M-phase (P21/c) Hf0.5Zr0.5O2 (-101) film with 8 layers of metal ions and vacuum on both sides, Hf and Zr in alternate planes, bare by one-shot HSE06 on r²SCAN+rVV10 orbitals and geometries (remark: this method missed its lab check; the k-mesh can miss a band edge) => IP (bulk VBM, average of both sides) 7.44 eV
a free-standing (100) film of 6 cation layers cut from polar orthorhombic (Pca21) ZrO2, polar axis c, at -3% biaxial strain, bare by HSE06 on r²SCAN+rVV10 geometries (remark: not checked against measurements; the k-mesh can miss a band edge) => ionization energy averaged over both surfaces 8.59 eV, electron affinity E_vac − EC (avg. of both sides) 3.26 eV, calculated bandgap (counting any surface states) 5.3 eV
freestanding HfO2 membrane with (111) faces and 5 cation layers, derived from the polar oIII polymorph (Pca2_1), polar axis c, with 1 × (F⁻ added on the positive face and O replaced by F on the negative face) per 45 Å² cell by r²SCAN+rVV10 (remark: not checked against measurements; the k-mesh can miss a band edge) => IP of the P+ surface 7.61 eV, IE of the P⁻ face 6.95 eV, electron affinity χ of the positively poled surface 2.94 eV, electron affinity χ of the negatively poled surface 2.29 eV, calculated bandgap (counting any surface states) 4.7 eV